DFT results

product complex of the gas-phase oxygen transfer IrCl3 + N2O → IrOCl3 + N2, S = 1 / ωB97X-D3(BJ) / N-O internuclear distance for the bond broken in going from reactants to products: 5.75 Å / Mayer bond index of the N-O bond that the reaction cleaves: 0.00 / r(Ir–O) for the bond made in the reaction: 1.69 Å / Ir-O Mayer bond order (bond formed by the reaction): 1.83